First-principles data

| Formula | System | Method | Remark | Shortest edge of the pseudocubic cell [Å] | Middle edge of the pseudocubic cell [Å] | Longest edge of the pseudocubic cell [Å] |
|---|---|---|---|---|---|---|
| HfO2 in the centrosymmetric orthorhombic Pbcn structure with yttrium and titanium substituting for 6.25% and 3.12% of the cations, respectively, and charge-balancing vacancies at 1.56% of the oxygen positions | zero stress, one Hf29Y2TiO63 special quasirandom structure (SQS) | PBEsol | not checked against measurements | 4.943 | 5.209 | 5.685 |
| tetragonal polymorph of HfO2 (P42/nmc) with 12.5% of its cation sites taken by La and 6.25% by W | zero stress, one Hf26La4W2O64 special quasirandom structure (SQS) | PBEsol | not checked against measurements; the tetragonal cell is distorted, and is tetragonal only on average | 5.121 | 5.138 | 5.295 |
| P42/nmc-phase Hf0.5Zr0.5O2 whose cation sites are 3.12% Mg and whose O sites are 1.56% vacant, the vacancies compensating the dopant | εxx = εyy = +1% referred to the polar phase's (111) plane, this phase's own lowest-energy orientation, one SQS realization, Zr16Hf15MgO63 | r2SCAN | not checked against measurements; the tetragonal cell is distorted, and is tetragonal only on average | 5.081 | 5.098 | 5.207 |
| Y,Ta co-doped antipolar orthorhombic Pbca ZrO2 with 6.25% Y and 6.25% Ta on the cation sites | εxx = εyy = +2% referred to the polar phase's (001) plane, this phase's own lowest-energy orientation, one SQS realization, Zr28Y2Ta2O64 | LDA | not checked against measurements | 4.910 | 5.124 | 5.320 |